When C substituting for Al (C(Al)) in sapphire (Al2O3) (charge +3, spin 1, about C1 symmetry, nucleus: Al with 6 O at 1.83 to 1.99 Å, 1.88 Å from the atom with the most spin) is calculated with PBEsol on HSE06 geometries (remark: the isotropic part lacks core polarization), the isotropic ²⁷Al hyperfine coupling a is -9.86 MHz and the axial ²⁷Al hyperfine coupling b (A∥ = a + 2b) is 0.43 MHz.